First-principles data

surface reaction Ru(C₂H₅)F₄* + H* ⟶ RuF₄* + C₂H₆* on the Ru(0001) slab / RPBE//rev-vdW-DF2 (remark: only an estimate, as no saddle converged) / activation barrier from the separately adsorbed reactants: 0.84 eV
O-assisted acetylacetonate decomposition (acac* + O* → CH₃C(O)CHC(CH₂)O* + OH*) on Mo(111), acac: acetylacetonate / RPBE//rev-vdW-DF2 / activation barrier from the separately adsorbed reactants: 0.84 eV